Computed values

crystal; case; theory; remark; result
polar orthorhombic (Pca21) HfO2 with Y on 6.25% of the cation sites, Ti on 3.12% of the cation sites and compensating vacancies on 1.56% of the O sites; stress-free, one quasi-random Hf29Y2TiO63 cell; PBEsol; -; "orientationally averaged static dielectric constant, clamped cell 23.4; static dielectric constant for E ∥ a (long axis), clamped cell 20.3; ε_22^S (static) 24.8; clamped static relative permittivity along the polar axis c 25.2"
Hf0.5Zr0.5O2:(Sc,P) in the polar Pca2₁ phase, on 3.12% and 3.12% of cation sites respectively; cell and ions relaxed to zero stress, single Hf15Zr15ScPO64 SQS cell; r2SCAN+rVV10; -; "orientationally averaged static dielectric constant, clamped cell 23.1; static dielectric constant for E ∥ a (long axis), clamped cell 20.0; ε_22^S (static) 24.2; clamped static relative permittivity along the polar axis c 25.2"
TiO2:Mg (rutile, 1 Mg_Ti + 1 V_O in 8 f.u.); (101) layer lattice-matched by strain to RuO2, lowest in energy of the arrangements tried, space group P1, parent rutile cell axes, single domain under constant strain at 0 K; r2SCAN+rVV10 with PBEsol's Born charges and ε∞; "this method missed its lab check; for one orientation of the dopants; undoped rutile TiO2 comes out much too soft"; "isotropic average of the static dielectric tensor 68.3; zero-frequency dielectric constant for E ⊥ film plane 76.9; static ε_r (E ∥ a) 63.7; zero-frequency dielectric constant for E ∥ b 57.6; ε_c(0) 83.6"
HfO2:(Sc,Ta) in the polar Pca2₁ phase, on 3.12% and 3.12% of cation sites respectively; cell and ions relaxed to zero stress, single Hf30ScTaO64 SQS cell; r²SCAN; -; "orientationally averaged static dielectric constant, clamped cell 22.0; static dielectric constant for E ∥ a (long axis), clamped cell 19.5; ε_22^S (static) 24.0; clamped static relative permittivity along the polar axis c 22.4"
Pb-doped polar orthorhombic Hf0.5Zr0.5O2 (Pca2₁) with Pb on 9.38% of cation sites and charge-compensating vacancies on 4.69% of O sites; cell and ions relaxed to zero stress, single Zr15Hf14Pb3O61 SQS cell; LDA; -; "orientationally averaged static dielectric constant, clamped cell 25.3; static dielectric constant for E ∥ a (long axis), clamped cell 22.3; ε_22^S (static) 24.6; clamped static relative permittivity along the polar axis c 29.0"
polar orthorhombic (Pca21) Hf0.5Zr0.5O2 with Gd on 6.25% of the cation sites and compensating vacancies on 1.56% of the O sites; (001) film at -1% biaxial strain, one quasi-random Hf15Zr15Gd2O63 cell; PBEsol; not checked against measurements; "orientationally averaged static dielectric constant, clamped cell 23.6; static dielectric constant perpendicular to the film plane at constant strain 25.4; orientationally averaged ε_∞ 5.26; static dielectric constant for E ∥ a (long axis), clamped cell 20.5; ε_22^S (static) 24.8; clamped static relative permittivity along the polar axis c 25.4"
monoclinic (P21/c) ZrO2 with Ba on 3.12% of the cation sites and compensating vacancies on 1.56% of the O sites; clamped to the polar phase's (111) plane at +3% biaxial strain, in its own lowest orientation, one quasi-random Zr31BaO63 cell; PBEsol; not checked against measurements; "orientationally averaged static dielectric constant, clamped cell 22.5; ε_⊥ at constant strain (long axis ≈55°, twofold axis ≈55° to the film normal, normal within the obtuse monoclinic angle) 23.0; orientationally averaged ε_∞ 5.41; lowest principal low-frequency permittivity at constant strain, electronic plus ionic 18.4; intermediate principal component of the static permittivity tensor (clamped) 23.7; highest principal static relative permittivity at constant strain 25.4"
rutile TiO2/SiO2 (001) superlattice; 1 and 3 cation planes in turn, stress-free, space group Cmmm, the ideal rutile cell's axes a ≤ b, single domain at 0 K and fixed strain; PBEsol; "the same calculation in r2SCAN+rVV10 missed its lab check; undoped rutile TiO2 comes out much too soft"; "isotropic average of the static dielectric tensor 24.0; out-of-plane ε_s 16.6; static ε_r (E ∥ a) 27.7; zero-frequency dielectric constant for E ∥ b 27.7; ε_c(0) 16.6"
TiO2:La (rutile, 2 La_Ti + 1 V_O in 8 f.u.); lowest-energy ordering identified, epitaxial (110) film strained biaxially by +2%, P1, parent rutile axes with a ≤ b, single-domain state at T = 0 K, strain held fixed; r2SCAN+rVV10 with PBEsol's Born charges and ε∞; "this method missed its lab check; the rutile cell is partly reconstructed; for one orientation of the dopants; undoped rutile TiO2 comes out much too soft"; "isotropic average of the static dielectric tensor 29.0; zero-frequency dielectric constant for E ⊥ film plane 14.0; static ε_r (E ∥ a) 30.1; zero-frequency dielectric constant for E ∥ b 30.7; ε_c(0) 26.1"
tetragonal (P42/nmc) ZrO2 with Si on 6.25% of the cation sites; clamped to the polar phase's (111) plane at -3% biaxial strain, in its own lowest orientation, one quasi-random Zr30Si2O64 cell; PBEsol; "the same calculation in r2SCAN+rVV10 missed its lab check; the tetragonal cell is distorted, and is tetragonal only on average"; "orientationally averaged static dielectric constant, clamped cell 31.8; static permittivity normal to the film at fixed strain, with its fourfold axis at about 55° to the film's normal 33.7; lowest principal low-frequency permittivity at constant strain, electronic plus ionic 20.4; intermediate principal component of the static permittivity tensor (clamped) 34.1; highest principal static relative permittivity at constant strain 40.8"
monoclinic (P21/c) ZrO2 with Ti on 6.25% of the cation sites; clamped to the polar phase's (111) plane at +3% biaxial strain, in its own lowest orientation, one quasi-random Zr30Ti2O64 cell; r²SCAN; not checked against measurements; "orientationally averaged static dielectric constant, clamped cell 23.6; ε_⊥ at constant strain (long axis ≈55°, twofold axis ≈55° to the film normal, normal within the obtuse monoclinic angle) 23.8; orientationally averaged ε_∞ 5.09; lowest principal low-frequency permittivity at constant strain, electronic plus ionic 18.3; intermediate principal component of the static permittivity tensor (clamped) 24.9; highest principal static relative permittivity at constant strain 27.8"
polar orthorhombic (Pca21) HfO2 with Zr on 50% of the cation sites, with the dopants filling adjacent cation planes in turn, normal to the polar phase's a axis; stress-free, Hf16Zr16O64 cell; r2SCAN+rVV10; -; "orientationally averaged static dielectric constant, clamped cell 22.9; static dielectric constant for E ∥ a (long axis), clamped cell 20.0; ε_22^S (static) 24.8; clamped static relative permittivity along the polar axis c 23.8"
charge-compensated Sr-doped tetragonal ZrO2 (P42/nmc) with Sr on 3.12% of cation sites and vacancies on 1.56% of O sites; ε_xx = ε_yy = 0% referred to the polar phase's (001) plane, this phase's own lowest-energy orientation, one SQS realization, Zr31SrO63; LDA; "the same calculation in r2SCAN+rVV10 missed its lab check; functionals disagree widely"; "orientationally averaged static dielectric constant, clamped cell 46.5; clamped static out-of-plane κ for a fourfold axis lying in the film plane 59.3; lowest principal low-frequency permittivity at constant strain, electronic plus ionic 21.7; intermediate principal component of the static permittivity tensor (clamped) 52.5; highest principal static relative permittivity at constant strain 65.4"
tetragonal ZrO2 in P42/nmc with Y at 6.25% and Gd at 6.25% of the cation sites and O vacancies at 3.12% of the O sites for charge neutrality; cell and ions relaxed to zero stress, single Zr28Y2Gd2O62 SQS cell; r2SCAN+rVV10; this method missed its lab check; "orientationally averaged static dielectric constant, clamped cell 34.5; lowest principal low-frequency permittivity at constant strain, electronic plus ionic 30.2; intermediate principal component of the static permittivity tensor (clamped) 35.1; highest principal static relative permittivity at constant strain 38.1"
charge-compensated Sc-doped tetragonal Hf0.5Zr0.5O2 (P42/nmc) with Sc on 6.25% of cation sites and vacancies on 1.56% of O sites; ε_xx = ε_yy = -3% referred to the polar phase's (111) plane, this phase's own lowest-energy orientation, one SQS realization, Hf15Zr15Sc2O63; r²SCAN; "the same calculation in r2SCAN+rVV10 missed its lab check; the tetragonal cell is distorted, and is tetragonal only on average"; "orientationally averaged static dielectric constant, clamped cell 21.4; static permittivity normal to the film at fixed strain, with its fourfold axis at about 55° to the film's normal 17.5; lowest principal low-frequency permittivity at constant strain, electronic plus ionic 16.4; intermediate principal component of the static permittivity tensor (clamped) 20.3; highest principal static relative permittivity at constant strain 27.6"
Ba-substituted perovskite SrZrO3 (6 Ba on Sr sites per 8 formula units); one quasi-random atomic arrangement, lattice vectors frozen at their stress-free values, symmetry P21/m, pseudo-cubic axes a, b, c from shortest to longest, one domain at 0 K; PBEsol; the same calculation in r2SCAN+rVV10 missed its lab check; "isotropic average of the static dielectric tensor 51.8; static ε_r (E ∥ a) 54.6; zero-frequency dielectric constant for E ∥ b 55.1; ε_c(0) 45.7"
monoclinic HfO2 (P21/c) alloyed with Zr at 75% of the metal sites; cell and ions relaxed to zero stress, single Zr24Hf8O64 SQS cell; HSE06; -; "orientationally averaged static dielectric constant, clamped cell 18.6; lowest principal low-frequency permittivity at constant strain, electronic plus ionic 15.7; intermediate principal component of the static permittivity tensor (clamped) 19.2; highest principal static relative permittivity at constant strain 21.0"
monoclinic (P21/c) ZrO2 with Ba on 6.25% of the cation sites and compensating vacancies on 3.12% of the O sites; clamped to the polar phase's (111) plane at 0% biaxial strain, in its own lowest orientation, one quasi-random Zr30Ba2O62 cell; PBEsol; "not checked against measurements; the monoclinic phase is strongly distorted"; "orientationally averaged static dielectric constant, clamped cell 22.8; ε_⊥ at constant strain (long axis ≈55°, twofold axis ≈55° to the film normal, normal within the obtuse monoclinic angle) 25.1; orientationally averaged ε_∞ 5.46; lowest principal low-frequency permittivity at constant strain, electronic plus ionic 20.8; intermediate principal component of the static permittivity tensor (clamped) 22.4; highest principal static relative permittivity at constant strain 25.3"
La-doped monoclinic Hf0.5Zr0.5O2 (P21/c) with La on 6.25% of cation sites and charge-compensating vacancies on 1.56% of O sites; ε_xx = ε_yy = -2% referred to the polar phase's (001) plane, this phase's own lowest-energy orientation, one SQS realization, Hf15Zr15La2O63; LDA; not checked against measurements; "orientationally averaged static dielectric constant, clamped cell 18.3; out-of-plane static permittivity at fixed strain, long axis along the film normal and twofold axis in plane 15.9; orientationally averaged ε_∞ 5.18; lowest principal low-frequency permittivity at constant strain, electronic plus ionic 15.7; intermediate principal component of the static permittivity tensor (clamped) 19.1; highest principal static relative permittivity at constant strain 20.1"
polar orthorhombic (space group No. 29) ZrO2 co-substituted with Al (3.12% of cation sites) and Ga (3.12% of cation sites) plus compensating O-site vacancies (1.56% of O sites); cell and ions relaxed to zero stress, single Zr30AlGaO63 SQS cell; r2SCAN+rVV10; -; "orientationally averaged static dielectric constant, clamped cell 28.6; static dielectric constant for E ∥ a (long axis), clamped cell 21.2; ε_22^S (static) 28.0; clamped static relative permittivity along the polar axis c 36.7"
(001)-oriented SrTiO3/CaTiO3 perovskite superlattice; 1 and 1 cation planes in turn, stress-free, space group Pmc21, pseudocubic axes a ≤ b, single domain at 0 K and fixed strain; r2SCAN+rVV10 with PBEsol's Born charges and ε∞; "this method missed its lab check; the cell is polar, so this may be a frozen ferroelectric's response; omits the quantum motion that keeps real SrTiO3 non-polar"; "isotropic average of the static dielectric tensor 200; out-of-plane ε_s 358; static ε_r (E ∥ a) 121; zero-frequency dielectric constant for E ∥ b 121; ε_c(0) 358"
monoclinic (P21/c) Hf0.5Zr0.5O2 with Ge on 3.12% of the cation sites and uncompensated vacancies on 3.12% of the O sites; stress-free, one quasi-random Zr16Hf15GeO62 cell; PBEsol; not checked against measurements; "orientationally averaged static dielectric constant, clamped cell 19.6; orientationally averaged ε_∞ 5.31; lowest principal low-frequency permittivity at constant strain, electronic plus ionic 16.1; intermediate principal component of the static permittivity tensor (clamped) 20.1; highest principal static relative permittivity at constant strain 22.6"
P21/c Hf0.5Zr0.5O2 with 6.25% of the cations replaced by La and 6.25% by Ta; cell and ions relaxed to zero stress, single Hf14Zr14La2Ta2O64 SQS cell; PBEsol; -; "orientationally averaged static dielectric constant, clamped cell 21.0; lowest principal low-frequency permittivity at constant strain, electronic plus ionic 17.0; intermediate principal component of the static permittivity tensor (clamped) 21.9; highest principal static relative permittivity at constant strain 24.1"
12.5 cat.% P-doped tetragonal HfO2 (P42/nmc) with compensating vacancies on 3.12% of cation sites; cell and ions relaxed to zero stress, single Hf27P4O64 SQS cell; r2SCAN+rVV10; "this method missed its lab check; the tetragonal cell is distorted, and is tetragonal only on average"; "orientationally averaged static dielectric constant, clamped cell 27.2; lowest principal low-frequency permittivity at constant strain, electronic plus ionic 17.6; intermediate principal component of the static permittivity tensor (clamped) 27.8; highest principal static relative permittivity at constant strain 36.2"